orthorhombic Sm3Bi7 (Immm, No. 71) by r2SCAN -> superconducting gap variation over the Fermi surface (r2SCAN) 39 %, ξ_clean (r²SCAN) 124 nm, clean-limit London penetration depth (r2SCAN) 88 nm, λ⟨ω²⟩ (r2SCAN) 54 meV², logarithmically averaged phonon energy ħω_log 6.8 meV